rev-vdW-DF2 gives NH3(ad) on an Ir(111) slab preloaded with 1.2 C5H4Et groups per nm² (simulation cell of 1.61 nm² in the surface plane) a d_min(N–Ir), adsorbate N to surface Ir of 2.15 Å and a longest intra-adsorbate N-H bond length of 1.03 Å.